First-principles data

Within HISS, (V_O + H) near the interface of amorphous SiO2 with overlying monoclinic HfO2(001) (d = 0.7 Å from interface 1 into m-HfO2) (remark: one site in one model; the passivant doesn't stay bonded at the defect; includes a wider rearrangement of the stack; its depth differs with its charge; the same calculation in HSE06 missed its lab check) is found to have an ε(+3/+1) − E_VBM (monoclinic HfO2) of 3.84 eV.